DFT results

HSE06 predicts that tetragonal Ba2SrCaSb2 in P-4m2 has a formation energy of -0.9 eV/atom. LDA predicts that Hf2TiS3Se3 in P3m1 (remark: doubtful: it includes the strain energy of another functional's geometry) has a formation energy of -1.4 eV/atom. LDA predicts that NaLi2VS2Se2 in Cmm2 (remark: doubtful: it includes the strain energy of another functional's geometry) has a formation energy of -1.0 eV/atom. HSE06 gives triclinic Sb4Te4SeS3 in P1 (remark: doubtful: this method may have relaxed the cell to another structure than the given one) a formation energy of -0.1 eV/atom. HSE06 predicts that cubic NbRh2Al in Fm-3m has a formation energy of -0.8 eV/atom. r2SCAN predicts that orthorhombic Ba2CdSb2 in Cmc21 has a formation energy of -1.1 eV/atom. optB88-vdW gives tetragonal Ti2GeSi3 in P4/mmm (remark: doubtful: it includes the strain energy of another functional's geometry) a formation energy of -0.2 eV/atom. PET-OMat-S (machine-learned potential) gives monoclinic VCu4 in C2/m (remark: not the ground state) a formation energy of 0.1 eV/atom. r2SCAN predicts that rhombohedral Ga4AlN4As in R3m has a formation energy of -0.5 eV/atom. r2SCAN gives cubic Cd3ZnS4 in P-43m a formation energy of -0.9 eV/atom. r2SCAN predicts that monoclinic Hg3PClI2 in Pm has a formation energy of -0.4 eV/atom. SevenNet-0 (machine-learned potential) predicts that hexagonal ScNiGe in P-62m has a formation energy of -0.8 eV/atom.